## InGa₂As₃ in P-4m2, neutral antisite Ga on the As sublattice (site 2 of 3), 24-atom supercell, referenced to the pure elements
PBEsol+D3 results
remark: doubtful: it includes the strain energy of another functional's geometry
energy of formation: 1.72 eV

## InGa₃Al₂P₆ in C222, neutral antisite Ga on the Al sublattice, 24-atom supercell, referenced to the pure elements
PBEsol results
energy of formation: 0.35 eV